Simulation summary

Q: What does r2SCAN give for the (100) facet of K2Mo3Se18 [P21]?
A: The r2SCAN-calculated energy of nondissociative adsorption of NH3 is -0.52 eV.

Q: What does r2SCAN give for the (211) facet of Zr2TaSi2 [P4/mbm]?
A: The WF is 4.0 eV.

Q: What does PBE0, of the electrons alone, at long wavelengths give for SrMgHf7O16 [P1]?
A: The index of refraction (n) is 1.985 and the optical birefringence is 0.026.

Q: What does r2SCAN give for Cs4Ca3F10 [I4/mmm]?
A: The electronic part of the relative permittivity at the r²SCAN level is 2.25.